NbNiSn in F-43m, at 3 gigapascals by LDA => min. optical phonon freq. at Γ (imag. as negative) 206.3 1/cm
Zn2CdSe2Te in Cmc21 by r2SCAN => min. optical phonon freq. at Γ (imag. as negative) 40.79 1/cm, direction-averaged optical dielectric constant 6.842, n_avg (long-wavelength limit, mean over directions) 2.616
Ru2O3 in Immm by SevenNet-l3i5 (machine-learned potential) => min. optical phonon freq. at Γ (imag. as negative) 122.0 1/cm
TaRhAgCu in F-43m by HSE06 => min. optical phonon freq. at Γ (imag. as negative) 119.4 1/cm
CoGe in Pnma by r2SCAN => min. optical phonon freq. at Γ (imag. as negative) 115.1 1/cm
BeZn4S4Te in R3m by PET-OMAD-S (machine-learned potential) => min. optical phonon freq. at Γ (imag. as negative) 36.82 1/cm
Bi4Sb2S3 in P-3m1, +2.25% (0001) biaxial strain by LDA => min. optical phonon freq. at Γ (imag. as negative) -65.51 1/cm
delafossite CuGaO2 in R-3m, +1.6% uniaxial strain along [0001] by r2SCAN => min. optical phonon freq. at Γ (imag. as negative) 132.7 1/cm, direction-averaged optical dielectric constant 5.516, n_avg (long-wavelength limit, mean over directions) 2.349, birefringence Δn (ne − no) -0.293
GaAl4SbAs4 in Imm2, at 6 gigapascals by PET-OMAD-S (machine-learned potential) => min. optical phonon freq. at Γ (imag. as negative) 49.55 1/cm
Hf5TiS6 in P-62m, (0001) in-plane biaxial strain of +2%, no out-of-plane cell relaxation by PET-OMAD-S (machine-learned potential) => min. optical phonon freq. at Γ (imag. as negative) 113.0 1/cm
Rb2TeS2 in Cmc21 by r2SCAN => min. optical phonon freq. at Γ (imag. as negative) 45.40 1/cm
Ti2Li in I4/mmm, on the lattice of Ti2Ag by r2SCAN => min. optical phonon freq. at Γ (imag. as negative) 236.1 1/cm
NbRh2Hg in I4/mmm, +1% (001) biaxial strain by PBEsol => min. optical phonon freq. at Γ (imag. as negative) 99.54 1/cm
Cd4SbAsI2 in I-4 by PBEsol => min. optical phonon freq. at Γ (imag. as negative) 26.30 1/cm
Cs3RbLi2P2 in Pm, [100] axis strained uniaxially by +1.5% by PBEsol => min. optical phonon freq. at Γ (imag. as negative) 38.32 1/cm
InAl6Sb3As4 in C2/m, at 4 gigapascals by MACE-MPA-0 (machine-learned potential) => min. optical phonon freq. at Γ (imag. as negative) 50.88 1/cm
wurtzite CdSe in P63mc by LDA => min. optical phonon freq. at Γ (imag. as negative) 32.41 1/cm
Sn2TaSe4Te2 in C2/m by rVV10 => min. optical phonon freq. at Γ (imag. as negative) -76.74 1/cm
ScAlGe in P-62m by PET-OMat-S (machine-learned potential) => min. optical phonon freq. at Γ (imag. as negative) 84.90 1/cm
Hf3Ir6Zn2Ga in Immm by PBEsol => min. optical phonon freq. at Γ (imag. as negative) 85.73 1/cm
Hf6CO2 in P-31m by MACE-MPA-0 (machine-learned potential) => min. optical phonon freq. at Γ (imag. as negative) 69.85 1/cm
CsMgAgS2 in Cmme, +1.5% (010) biaxial strain by r2SCAN => min. optical phonon freq. at Γ (imag. as negative) 30.90 1/cm
ZrTiPd in I4mm by EAM (force field) (remark: doubtful: it relaxed to a cell whose proportions differ from the given one's by over 8%) => min. optical phonon freq. at Γ (imag. as negative) 154.1 1/cm
SrCu2O2 in I41/amd, +2% uniaxial strain along [001], other dimensions held by r2SCAN => min. optical phonon freq. at Γ (imag. as negative) 58.79 1/cm, direction-averaged optical dielectric constant 5.463, n_avg (long-wavelength limit, mean over directions) 2.337, birefringence Δn (ne − no) -0.081